{"compound": "ordered AlTe₀.₅Se₀.₅", "system": "two-dimensional (2D) nanosheet", "method": "DFT-LDA", "remark": "doubtful", "CBM depth below vacuum [eV]": 3.63}
{"compound": "Ti2Pt2SiGe", "space_group": "P-4m2", "system": "1 + 1 superlattice", "method": "DFT-LDA", "remark": "doubtful", "average electronic part of the relative permittivity": 18.67, "n∞ (orientational average)": 4.321}
{"compound": "cobalt dibromide", "system": "two-dimensional (2D) nanosheet, 2L, parallel, top-layer Br over bottom-layer Co", "method": "rev-vdW-DF2", "ionization potential (IP) [eV]": 6.05}
{"compound": "PbSiSn₂", "space_group": "R3m, #160", "method": "GGA-PBEsol", "formation enthalpy [eV atom⁻¹]": 0.23}